Computed values

| formula | system | method | remark | 1σ of the O 1s CLS (N = 34 sites) [eV] |
|---|---|---|---|---|
| a-InZnO (In:Zn = 5:1) | O atom (of those within 4 Å) whose 1s level changes most at an O vacancy (charge +2) | HSE06 ΔSCF on r2SCAN geometries | not checked against measurements; a learned potential made the glass; some sites aren't minima in HSE06; some sites include a lasting rearrangement of the glass | 0.39 |